First-principles data

* 2×1 reconstruction of the clean Si(001) surface, reaction Si3H8(g) → SiH(SiH3)2* + H* (dissociative adsorption) at neighbouring atoms of two dimers in one row (bare Ge and bare Ge), 2.36 nm² simulation cell: r²SCAN+rVV10 transition-state interatomic distance of the Si–Ge bond made in the reaction 2.91 angstrom, transition-state interatomic distance of the H–Ge bond made in the reaction 1.91 angstrom, d(Si–H) at the TS (bond cleaved) 1.66 angstrom, lower-bound estimate of the transition structure's imaginary frequency 127 1/cm